Computed values

Formula & Space group & Case & Method & Azimuthally averaged tensile surface stress [N/m] \\
\hline
Zn$_{2}$InGaO$_{5}$ & P6$_{3}$/mmc, no. 194 & (11$\bar{2}$0) surface plane, outermost layer Zn$_{2}$InGaO$_{5}$, subsurface Zn$_{2}$InGaO$_{5}$ & r2SCAN & 0.8 \\